{"formula": "the gas-phase protolysis Hf(N(CH3)2)4 + (CH3)3CNH2 → Hf((CH3)3CNH)(N(CH3)2)3 + HN(CH3)2", "xc": "ωB97M-V//ωB97X-D3(BJ)", "quantum tunnelling correction factor at 100 °C from the Eckart model for the highest transition state": 1.7, "quantum tunnelling correction factor at 200 °C from the Eckart model for the highest transition state": 1.5, "quantum tunnelling correction factor at 300 °C from the Eckart model for the highest transition state": 1.4, "quantum tunnelling correction factor at 400 °C from the Eckart model for the highest transition state": 1.3}
{"formula": "gas-phase ligand exchange between WOF4 and SiH3N(CH3)2 to form WO(N(CH3)2)F3 and SiH3F", "xc": "ωB97M-V//ωB97X-D3(BJ) (ωB97X-V for some structures)", "quantum tunnelling correction factor at 100 °C from the Eckart model for the highest transition state": 1, "quantum tunnelling correction factor at 200 °C from the Eckart model for the highest transition state": 1, "quantum tunnelling correction factor at 300 °C from the Eckart model for the highest transition state": 1, "quantum tunnelling correction factor at 400 °C from the Eckart model for the highest transition state": 1}
{"formula": "the gas-phase insertion SiH3N(CH3)2 + GeH2 → CH3N(CH3)SiH2GeH3", "xc": "ωB97M-V//ωB97X-D3(BJ)", "quantum tunnelling correction factor at 100 °C from the Eckart model for the highest transition state": 1, "quantum tunnelling correction factor at 200 °C from the Eckart model for the highest transition state": 1, "quantum tunnelling correction factor at 300 °C from the Eckart model for the highest transition state": 1, "quantum tunnelling correction factor at 400 °C from the Eckart model for the highest transition state": 1}
{"formula": "homogeneous gas-phase step Sc(N(CH3)2)3 + OH ⟶ H2O + Sc(CH3NCH2)(N(CH3)2)2", "xc": "ωB97M-V//ωB97X-D3(BJ)", "quantum tunnelling correction factor at 100 °C from the Eckart model for the highest transition state": 1, "quantum tunnelling correction factor at 200 °C from the Eckart model for the highest transition state": 1, "quantum tunnelling correction factor at 300 °C from the Eckart model for the highest transition state": 1, "quantum tunnelling correction factor at 400 °C from the Eckart model for the highest transition state": 1}
{"formula": "gas-phase ligand exchange Ir(CH2CHCHCH2)Cp + Al(CH3)3 → Ir(CH2CHCHCH2)(CH3) + Al(CH3)2Cp", "xc": "ωB97M-V//ωB97X-D3(BJ)", "quantum tunnelling correction factor at 100 °C from the Eckart model for the highest transition state": 1, "quantum tunnelling correction factor at 200 °C from the Eckart model for the highest transition state": 1, "quantum tunnelling correction factor at 300 °C from the Eckart model for the highest transition state": 1, "quantum tunnelling correction factor at 400 °C from the Eckart model for the highest transition state": 1}
{"formula": "the gas-phase protolysis HfI4 + CH3CH(CH3)OH → Hf(CH3CH(CH3)O)I3 + HI", "xc": "ωB97M-V//ωB97X-D3(BJ)", "quantum tunnelling correction factor at 100 °C from the Eckart model for the highest transition state": 1, "quantum tunnelling correction factor at 200 °C from the Eckart model for the highest transition state": 1, "quantum tunnelling correction factor at 300 °C from the Eckart model for the highest transition state": 1, "quantum tunnelling correction factor at 400 °C from the Eckart model for the highest transition state": 1}
{"formula": "gas-phase reaction MoCp2 + Si(OOH)(OSiH3)3 → MoH(OOSi(OSiH3)3)Cp2", "case": "second reactant: a molecular model of a hydroperoxide; surface modeled: silica", "xc": "ωB97M-V//ωB97X-D3(BJ)", "Eckart tunneling correction factor for the highest transition state on the singlet pathway at 100 °C": 2.4, "Eckart tunneling correction factor for the highest transition state on the singlet pathway at 200 °C": 1.7, "Eckart tunneling correction factor for the highest transition state on the singlet pathway at 300 °C": 1.4, "Eckart tunneling correction factor for the highest transition state on the singlet pathway at 400 °C": 1.3}
{"formula": "the gas-phase ligand exchange Pt(CH3)2(CO)2 + SiCl(CH3)3 → Pt(CH3)Cl(CO)2 + Si(CH3)4", "xc": "ωB97M-V//ωB97X-D3(BJ)", "quantum tunnelling correction factor at 100 °C from the Eckart model for the highest transition state": 1, "quantum tunnelling correction factor at 200 °C from the Eckart model for the highest transition state": 1, "quantum tunnelling correction factor at 300 °C from the Eckart model for the highest transition state": 1, "quantum tunnelling correction factor at 400 °C from the Eckart model for the highest transition state": 1}
{"formula": "the gas-phase protolysis SiCl(CH3)3 + PH3 → CH3SiCl(CH3)PH2 + CH4", "xc": "ωB97M-V//ωB97X-D3(BJ)", "quantum tunnelling correction factor at 100 °C from the Eckart model for the highest transition state": 1.8, "quantum tunnelling correction factor at 200 °C from the Eckart model for the highest transition state": 1.4, "quantum tunnelling correction factor at 300 °C from the Eckart model for the highest transition state": 1.3, "quantum tunnelling correction factor at 400 °C from the Eckart model for the highest transition state": 1.2}
{"formula": "gas-phase oxidative addition Mo(EtCp)2 + CH4 → MoH(EtCp)2(CH3)", "xc": "ωB97M-V//ωB97X-D3(BJ)", "Eckart tunneling correction factor for the highest transition state on the singlet pathway at 100 °C": 1.6, "Eckart tunneling correction factor for the highest transition state on the singlet pathway at 200 °C": 1.3, "Eckart tunneling correction factor for the highest transition state on the singlet pathway at 300 °C": 1.2, "Eckart tunneling correction factor for the highest transition state on the singlet pathway at 400 °C": 1.2}
{"formula": "gas-phase ligand exchange between WCl6 and Al(N(CH3)2)3 to form W(N(CH3)2)Cl5 and Al(N(CH3)2)2Cl", "xc": "ωB97M-V//ωB97X-D3(BJ) (ωB97X-V for some structures)", "quantum tunnelling correction factor at 100 °C from the Eckart model for the highest transition state": 1, "quantum tunnelling correction factor at 200 °C from the Eckart model for the highest transition state": 1, "quantum tunnelling correction factor at 300 °C from the Eckart model for the highest transition state": 1, "quantum tunnelling correction factor at 400 °C from the Eckart model for the highest transition state": 1}
{"formula": "homogeneous gas-phase protolytic reaction between Pt(CH3)(OH)(CO)2 and H2O producing Pt(OH)2(CO)2 and CH4", "xc": "ωB97M-V//ωB97X-D3(BJ)", "quantum tunnelling correction factor at 100 °C from the Eckart model for the highest transition state": 11, "quantum tunnelling correction factor at 200 °C from the Eckart model for the highest transition state": 3.4, "quantum tunnelling correction factor at 300 °C from the Eckart model for the highest transition state": 2.2, "quantum tunnelling correction factor at 400 °C from the Eckart model for the highest transition state": 1.7}
{"formula": "the gas-phase protolysis W(NH2)2Br3 + NH3 → W(NH2)3Br2 + HBr", "xc": "ωB97M-V//ωB97X-D3(BJ)", "quantum tunnelling correction factor at 100 °C from the Eckart model for the highest transition state": 1, "quantum tunnelling correction factor at 200 °C from the Eckart model for the highest transition state": 1, "quantum tunnelling correction factor at 300 °C from the Eckart model for the highest transition state": 1, "quantum tunnelling correction factor at 400 °C from the Eckart model for the highest transition state": 1}
{"formula": "exchange reaction TaH3I2(g) + SiH4(g) → TaH4I(g) + SiH3I(g)", "xc": "ωB97M-V//ωB97X-D3(BJ)", "quantum tunnelling correction factor at 100 °C from the Eckart model for the highest transition state": 1, "quantum tunnelling correction factor at 200 °C from the Eckart model for the highest transition state": 1, "quantum tunnelling correction factor at 300 °C from the Eckart model for the highest transition state": 1, "quantum tunnelling correction factor at 400 °C from the Eckart model for the highest transition state": 1}
{"formula": "gas-phase protolysis Ru(Me-amd)2(CO)2 + HI → Ru(Me-amd)I(CO)2 + HMe-amd", "case": "HMe-amd: N,N'-dimethylacetamidine, Me-amd: N,N'-dimethylacetamidinate", "xc": "ωB97M-V//ωB97X-D3(BJ)", "quantum tunnelling correction factor at 100 °C from the Eckart model for the highest transition state": 1, "quantum tunnelling correction factor at 200 °C from the Eckart model for the highest transition state": 1, "quantum tunnelling correction factor at 300 °C from the Eckart model for the highest transition state": 1, "quantum tunnelling correction factor at 400 °C from the Eckart model for the highest transition state": 1}
{"formula": "gas-phase abstraction Rh(C2H4)2(acac) + O → Rh(CH3C(O)CHC(CH2)O)(C2H4)2 + OH", "case": "acac: acetylacetonate", "xc": "ωB97M-V//ωB97X-D3(BJ)", "quantum tunnelling correction factor at 100 °C from the Eckart model for the highest transition state": 4.5, "quantum tunnelling correction factor at 200 °C from the Eckart model for the highest transition state": 2.6, "quantum tunnelling correction factor at 300 °C from the Eckart model for the highest transition state": 1.9, "quantum tunnelling correction factor at 400 °C from the Eckart model for the highest transition state": 1.6}